First-principles data

Q: What does strained cells' stresses (r2SCAN) give for cesium gallium phosphide (CsGaP2) (#19)?
A: The longitudinal modulus used as AMSET input is 62 GPa.

Q: What does strained cells' stresses (r2SCAN+U) give for cesium copper oxide (CsCuO) (#63) (temperature: 300, bands: hse06, carriers: holes, doping: 19)?
A: The longitudinal modulus used as AMSET input is 33 GPa.

Q: What does strained cells' stresses (r2SCAN+rVV10) give for InSe (Pnnm) (temperature: 600, bands: hse06, carriers: electrons, doping: 19)?
A: The longitudinal modulus used as AMSET input is 59 GPa.

Q: What does strained cells' stresses (r2SCAN+rVV10) give for vysotskite (palladium sulfide) (temperature: 600, bands: hse06, carriers: electrons, doping: 19)?
A: The longitudinal modulus used as AMSET input is 177 GPa.